Crystal & Case & Method & Remark & Result \\
\hline
amorphous InGaZnO4 (cooled at 270 K/ps) & O atom (bonded to 2 Ga and 1 Zn; to 1 In, 1 Ga and 1 Zn without the defect; 2.57 Å from the defect) at an O vacancy holding one H (charge -1; as H on metal; the missing O was bonded to 2 In, 1 Ga and 1 Zn; nearest metals Zn at 1.8 Å, In at 1.8 Å, Ga at 1.9 Å, In at 2.7 Å and Ga at 3.3 Å) & LAK on r2SCAN geometries & such values missed their lab check; a learned potential made the glass; it may ionize in a larger cell; metals trap two of the electrons, and in HSE06 such forms are almost never as stable as charge +1; includes a lasting rearrangement of the glass & ¹⁷O quadrupolar coupling constant C_Q 4.23 MHz \\
monoclinic (P21/c) HfO2 with Y on 12.5% of the cation sites and compensating vacancies on 3.12% of the O sites, with the dopants clustered on neighbouring sites & Hf$_{28}$Y$_{4}$O$_{62}$ cell at its equilibrium lattice parameters & hybrid DFT (HSE06) & - & orientationally averaged static dielectric constant, clamped cell 16.6; lowest principal clamped static permittivity ε^S 14.5; middle principal static relative permittivity at fixed strain 16.8; maximum principal static dielectric constant, strain-clamped 18.6 \\